First-principles data

At the RPBE ΔSCF on r2SCAN+rVV10 geometries level, a surface Ru atom (bonded to H and 9 Ru; level with the adsorbate-free surface's top heavy atom; one of 4 alike) beside reacted SiH4 (split into SiH (on Ru) and 3 × H (on Ru)) on bare Ru(0001) (coverage 0.99 per nm²) (remark: its lab check passed, but had no case like this; other products may be lower) shows a Ru 3d5/2 binding energy (referenced to the Fermi level, calibrated to one measured line) of 279.70 eV and a ΔEB(Ru 3d5/2) relative to the substrate line of -0.30 eV.